DFT results

formula & space group & case & method & remark & result \\
\hline
scission of Al(C$_{2}$H$_{5}$)Br* into Al(C$_{2}$H$_{5}$)* and Br* on γ-TiAl(110) terminated by Al & - & - & optB88-vdW//rev-vdW-DF2 & the same calculation in rev-vdW-DF2 missed its lab check; the top lies below the separated reactants or products & forward activation barrier from the adsorbed reactant 0.09 eV \\
Al3Sc & Pm-3m & Ag on Al's site, rich limits set by the pure elements or spontaneous vacancies, ignoring other compounds & RPBE on r2SCAN geometries & not checked against measurements & solution energy of Ag under Al-rich conditions, relative to bulk Ag 0.09 eV; solution energy of Ag under Sc-rich conditions, relative to bulk Ag -0.49 eV \\
the gas-phase dissociative ionization e⁻ + CrI → Cr⁺ + I + 2 e⁻ & - & - & CCSD(T)//ωB97X-D3(BJ) & not checked against measurements; includes a large, rough spin-orbit shift & 0 K thermochemical limit for the reaction 9.43 eV \\
adsorbed Ru monomer on a pseudomorphic Pd double layer on Mo(110) & - & - & transition-state theory on RPBE with r2SCAN+rVV10's prefactor & not checked against measurements; the adatom is metastable, as it's lower once it enters or rearranges the surface; the adatom is partly embedded, or the surface buckles under it; probably depends on the cell's size; the added element's arrangement is assumed; the prefactor is assumed, and may be tenfold off & site-exchange rate per path with a top-layer atom, 25 °C 5.5 s⁻¹; site-exchange rate per path with a top-layer atom, 100 °C 1300 s⁻¹; site-exchange rate per path with a top-layer atom, 250 °C 650000 s⁻¹; site-exchange rate per path with a top-layer atom, 400 °C 2e+07 s⁻¹ \\
In-Ga-Zn oxide (amorphous, 3:2:1 metal atomic ratio) & - & Ga atom (bonded to 4 O at 1.81 to 1.90 Å), quenched structure 2, no defects & HSE06 on r2SCAN geometries & such values missed their lab check; a learned potential made the glass & C_Q (e²qQ/h) of ⁷¹Ga 18.5 MHz \\
clean NiSi(010) (Pnma setting, b the shortest axis) & - & S atom (bonded to H and C, and to Ni of the surface) of intact adsorbed MeSH, 0.89 nm⁻² coverage & PBEsol ΔSCF on r2SCAN+rVV10 geometries & not checked against measurements; the thin slab distorts; the surface is metastable, as it has a lower form; at best metastable, as a reacted form is lower & core-level S 2p3/2 binding-energy shift (relative to S bonded to H and C in gaseous MeSH, after adding the adsorbate-free surface's work function) -0.92 eV \\
first transition state in the aqueous cleavage of the Si-N bond of Si(NHSiH3)2(NH2)-NH2 (a cluster model of silicon nitride) by F⁻ & - & 3 further explicit waters, etchant at 1 mol/L, associative path; at this point: Si-F forms & ωB97M-V/SMD//B3LYP-D4 & - & Si-N WBO (bond to leaving group) 0.80; net atomic charge of the silicon centre from intrinsic atomic orbitals 1.72 e; leaving N atom charge (IAO) -1.03 e; Wiberg bond index of the forming Si–F bond 0.21 \\
In-Ga-Zn oxide (amorphous, 5:1:6 metal atomic ratio) & - & O atom (bonded to 2 In, 1 Ga and 1 Zn; 3.97 Å from the defect) at an O vacancy holding two H (charge 0; as two H on metals; the missing O was bonded to 1 In and 3 Zn; nearest metals Zn at 1.9 Å, Zn at 1.9 Å, In at 2.1 Å, Zn at 2.2 Å and In at 3.6 Å) & DFT (r2SCAN) & not checked against measurements; a learned potential made the glass; with the core hole its sign may differ & initial-state O 1s core-level binding energy shift relative to the O average in the defect-free film 0.11 eV; initial-state O 1s core-level shift (CLS) from the same atom's binding energy in the pristine structure 0.03 eV \\
an isolated pair of neutral Se and Te atoms & - & lowest electronic state found, relative to the separate atoms & scalar-relativistic CCSD(T) & not checked against measurements & V(r = 1.3 Å) 59.44 eV; V(r = 1.4 Å) 39.04 eV; V(r = 1.5 Å) 24.90 eV; V(r = 1.6 Å) 15.11 eV; V(r = 1.8 Å) 3.885 eV; V(r = 2 Å) -0.986 eV \\
tungsten substituting for gallium together with added hydrogen near the amorphous Al$_{2}$O$_{3}$/amorphous InGaZnO$_{4}$ interface & - & 2.4 angstroms inside the InGaZnO$_{4}$ (amorphous) from interface 1 & DFT (r2SCAN) & one site in one model; not checked against measurements & binding energy with respect to atomic H (positive = exothermic binding) at E$_{F}$ = E$_{V}$ of amorphous InGaZnO$_{4}$ 4.73 eV; binding energy of H relative to a free H atom (positive if bound), Fermi level at midgap of amorphous InGaZnO$_{4}$ 3.98 eV; detachment energy of hydrogen as a free atom when the Fermi level lies at the conduction band edge of amorphous InGaZnO$_{4}$ 3.22 eV \\
dipolar dissociation (DD) channel e⁻ + TiCl$_{3}$(NC$_{4}$H$_{8}$) → Cl⁻ + [TiCl$_{2}$(NC$_{4}$H$_{8}$)]⁺ + e⁻ (gas phase) & - & ligand: pyrrolidino & B2GP-PLYP-D3(BJ)//ωB97X-D3(BJ) & not checked against measurements & 0 K thermochemical limit for the reaction 8.01 eV \\
O vacancy close to the interface between Al$_{2}$O$_{3}$ and 4H-SiC(0001) & - & interface 2 between 4H-SiC (C face, (000$\bar{1}$)) and amorphous Al$_{2}$O$_{3}$, 1.8 Å into the Al$_{2}$O$_{3}$, 3 Al nearest neighbours & HISS & one site in one model; the same calculation in HSE06 missed its lab check & effective U for charge state 0 1.06 eV \\
Si(110):H (1 H per top Si) & - & etch step (*Si)(*SiH)2SiF + F2(g) → (*SiH)2SiF2 + *SiF (F2 breaking the Si-Si back bond), simulation cell of 1.25 nm² & HSE06-D3(BJ)//r2SCAN+rVV10 & not checked against measurements & reaction energy ΔE$_{r}$ (product relative to isolated reactants) -7.32 eV \\
substrate-free film of 10 cation layers cut parallel to (11$\bar{2}$0) from a wurtzite-type GaN crystal (P63mc) & - & surface loading of 4 H$_{2}$O for every 29 Å² of each face & r2SCAN+rVV10 & not checked against measurements & ⟨M–NH$_{2}$⟩ bond length for surface NH$_{2}$ shared by 2 metal centers 1.96 Å; average Bader charge of surface NH$_{2}$ bonded to 2 cations -0.47 e; average Bader charge q of non-cation-bound NH$_{3}$ at the surface 0.04 e; average bond length d$_{avg}$ of surface O coordinated to 2 metal atoms 1.83 Å; mean QTAIM charge of surface O with 2 nearest-neighbour cations -1.29 e; average bond length d$_{avg}$ of surface O coordinated to 3 metal atoms 1.90 Å \\
wurtzite AlN & - & Na interstitial ($\mathrm{Na_{i}}$), charge state +1 & DFT-PBEsol & - & sodium–aluminum separation for the 4th to 6th closest neighbouring aluminum atoms 2.51 Å; bond-stretching force constant k between Na and its 4th through 6th closest Al atoms 4.2 eV/Å² \\
tetragonal Al3 Ti1 & I4/mmm, no. 139 & substitutional Mg on the Ti site ($\mathrm{Mg_{Ti}}$) & optB86b-vdW on r2SCAN geometries & not checked against measurements & defect formation energy of dissolved Mg, chemical potentials fixed by bulk Mg and bulk Ti 2.01 eV \\
porous organosilicate glass (SiCOH) with a CH3:Si ratio of 2:3 (Si$_{27}$C$_{18}$O$_{45}$H$_{54}$ model) & - & one HCl molecule & transition-state theory on r2SCAN+rVV10 & not checked against measurements; the glass is a bond-switching model; may hold only below about 10^5 Pa; uncertain by an order of magnitude or more; a real film may be far more permeable; in some cells a lower path may be missing, or the top is approximate, as no saddle converged, or the gas only turns or shifts at the saddle & log10 of the permeation coefficient in mol/(m·s·Pa) (low-pressure limit, 25 °C, median of 5 cells) -10.3 \\
Ru(0001) with an adatom & - & added Ru atom (originally bonded to 3 Ru) carrying 2 acac, surface area of 1.57 nm² per cell & r2SCAN+rVV10 & - & Bader charge of the Ru atom 0.99 e; Σq_Bader over the ligands -2.07 e; Ru atom outward displacement 0.34 Å; shortest Ru–surface bond length 2.55 Å; number of surface atoms still bonded to the Ru atom 3 \\
the reaction IrCl(CO)3(g) + 1/2 [AlI3]2(g) → Ir(s) + AlClI2(g) + 3 CO(g) + 1/2 I2(g) & - & - & r2SCAN+rVV10//rev-vdW-DF2 & this method missed its lab check, putting depositions too far uphill & reaction energy without zero-point or thermal corrections 2.55 eV; Gibbs free energy change at 200 °C for gaseous reactants and products each at 1 bar 0.34 eV; Gibbs free energy change at 300 °C for gaseous reactants and products each at 1 bar -0.08 eV; Gibbs free energy change at 400 °C for gaseous reactants and products each at 1 bar -0.49 eV \\
GaMe3 adsorbed on β-Si3N4(0001) with 6.0 F and 6.0 NH per nm² & - & coverage 0.67 per nm², intact & rev-vdW-DF2//r2SCAN+rVV10 & not checked against measurements & E$_{slab}$+ads − E$_{slab}$ − E$_{ads}$,free -0.44 eV \\
alpha-quartz SiO2 & P3221 & C on Si's site next to a vacancy of O, charge -1, spin 1/2, about C1 symmetry, nucleus: Si with 4 O at 1.60 to 1.64 Å, 2.78 Å from the atom with the most spin & PBEsol on HSE06 geometries & - & net spin within the atom's Voronoi cell 0.018 electrons \\
strontium-doped HfO$_{2}$ in the polar Pca2_1 phase, Sr on 3.12% of cation sites with compensating V_O on 1.56% of O sites & - & fully relaxed, one Hf$_{31}$SrO$_{63}$ special quasirandom structure (SQS), single-domain, x_1 along the long axis and x_3 along P, with P referenced to fluorite & hybrid DFT (HSE06) & not checked against measurements & elastic stiffness coefficient c11 (Voigt notation) 360 GPa; elastic stiffness coefficient c22 (Voigt notation) 396 GPa; elastic stiffness coefficient c33 (Voigt notation) 395 GPa; elastic stiffness coefficient c23 (Voigt notation) 126 GPa; elastic stiffness coefficient c13 (Voigt notation) 104 GPa; elastic stiffness coefficient c12 (Voigt notation) 136 GPa \\
NiAl(110) with 1.1 Cl per nm² on the terrace & - & etch step *NiCl + *Cl → NiCl2(g) (the Ni is an adatom, and takes Cl from the terrace), surface area of 0.92 nm² per cell & r2SCAN+rVV10 & not checked against measurements; a structure isn't fully relaxed & ΔE to the adsorbed final state, prior to desorption 0.05 eV \\
Si0.5Ge0.5(100)-(2×1), with one H on each dimer atom & - & reaction PH3 → PH2* + H* (opening one of the surface's Si-Ge bonds), 1.22 nm² cell & ωB97M-V//r2SCAN+rVV10 & not checked against measurements; one random arrangement of the alloy & reaction energy from the separated reactants to the adsorbed products -0.30 eV \\
hexagonal Ti & P6$_{3}$/mmc, no. 194 & $\mathrm{N_{i}}$ diffusion, highest saddle point along the three-dimensional migration path, N with 6 Ti in its first coordination shell & DFT (r2SCAN) & - & Bader charge on N -1.81 e; N Bader volume 12.2 Å3 \\
pseudomorphic In0.5Al0.5As on In0.5Ga0.5As(001) & - & Ga atom (bonded to 4 As at 2.49 Å; 2.2 Å into the In0.5Ga0.5As from the interface) in a stack & r2SCAN ΔSCF on HSE06 geometries & atoms' shifts narrowly missed their lab check; one small model of the interface; the alloy is an ordered stand-in & Ga 2p chemical shift from the average binding energy in the bulk-like region of the In$_{0.5}$Ga$_{0.5}$As 0.03 eV \\
In-Ga-Zn oxide (amorphous, 5:1:3 metal atomic ratio) & - & Zn atom (bonded to 4 O at 1.91 to 2.06 Å), quenched structure 4, no defects & HSE06 on r2SCAN geometries & such values missed their lab check; a learned potential made the glass; the sign means little, as η is near 1 & ⁶⁷Zn C_Q 17.9 MHz \\
fluorinated β-Ga2O3(010), with 11.6 F per nm² & - & ligand transfer F* + CCl4 → Cl* + CFCl3, which hands Cl to a top Ga atom (originally bonded to 3 F and 2 O), 1.37 nm² cell & r2SCAN+rVV10 & this method missed its lab check on barriers; includes a rearrangement after desorption; the saddle may be that of another motion; the surface is metastable, as it has a lower form & effective activation energy E$_{a}$,eff (largest uphill climb from any state to a later one, desorption included) 0.44 eV \\
calcium-doped ZrO$_{2}$ in the polar Pca2_1 phase, Ca on 3.12% of cation sites with compensating V_O on 1.56% of O sites & - & (111) film, +3% biaxial strain, Zr$_{31}$CaO$_{63}$ SQS cell, homogeneous polarization switching via Pbcm with O crossing the cation planes & HSE06 on r2SCAN+rVV10 geometries & not checked against measurements & transition-state energy for polarization switching, relative to the initial polar state 174.2 meV per formula unit \\
coherently strained V on Nb(100) & - & - & rev-vdW-DF2 & the same calculation in r2SCAN+rVV10 missed its lab check on wetting & incremental formation energy per atom of layer 1 vs. unstrained bulk metal (negative values indicate wetting) 0.17 eV; energy cost per atom of growing monolayer 2 from strain-free bulk metal 0.20 eV; energy cost per atom of growing monolayer 3 from strain-free bulk metal 0.09 eV; change in surface free energy from the first ML at 0 K, with the metal chemical potential set to the bulk metal 0.25 J m⁻²; energy per atom to bury the first monolayer beneath the top substrate layer -0.10 eV \\
boron at a coherent Σ3 (111)[1$\bar{1}$0] twin boundary in face-centered cubic rhodium & - & interstitial solute, 1.33×10¹⁴ atoms/cm² & LAK + Landauer transport & the same calculation in r2SCAN missed its lab check on pure metals' clean boundaries; the solute hardly binds there; the solute's site lies off the boundary plane; may not be converged & solute contribution to the specific grain boundary resistance 0.0264 fΩ m²; area-normalized resistance 0.0936 fΩ m²; mean probability of electron backscattering at the interface 17.3 %; Landauer conductance per unit area 1.849 ×10¹⁵ S/m² \\
Pb-substituted m-phase Hf$_{0.5}$Zr$_{0.5}$O$_{2}$ (P21/c) with a Pb cation fraction of 9.38% and a compensating O-vacancy fraction of 4.69% & - & zero external stress, random alloy modelled by one Zr$_{15}$Hf$_{14}$Pb$_{3}$O$_{61}$ SQS & DFT-PBEsol & - & mean static dielectric constant at fixed strain 22.1; lowest principal static κ at fixed strain 19.5; intermediate principal value of the clamped static dielectric tensor 22.3; largest principal static dielectric constant at fixed strain 24.4 \\